DFT results

Formula	Symmetry	Functional	r2SCAN electronic dielectric constant
CsBi2F7	Cmm2	r2SCAN	2.69
ScAl3(BO3)4	No. 155	r2SCAN	3.22
WSeBr4	Cc	r2SCAN	5.65
YAB (YAl3(BO3)4)	No. 155	r2SCAN	3.08
Janus SnSeS	No. 156	r2SCAN	7.90
ilmenite CdTiO3	R-3	r2SCAN	5.19
Ca2SbI	No. 166	r2SCAN	6.12
Hg(OH)F	No. 31	r2SCAN	4.18
lutetium copper sulfide (LuCuS2)	No. 14	r2SCAN	8.58
silver zinc indium telluride (AgZn2InTe4)	No. 31	r2SCAN	8.34
K2HgI2F2	I4/mmm	r2SCAN	3.43
GaSbO4	No. 109	r2SCAN	4.08
Ga4As3SCl	Pmn21	r2SCAN	7.82
BaSrO2	R-3m	r2SCAN	3.75
huntite-type SmAl3(BO3)4	-	r2SCAN	3.11
NbSBr	No. 160	r2SCAN	11.60